First-principles data

compound  space group  system  functional  surface energy per unit area [J/m^2]
La2PtGe  Amm2  (111) facet  r2SCAN  0.87
WTc2Ge  Fm-3m  (331) surface  r2SCAN+rVV10  2.95
ThFe2Si2  I4/mmm  (103) facet, ISPIN = 1  r2SCAN  1.90
CaAcTeI3  P21/m  (101) facet  r2SCAN+rVV10  0.21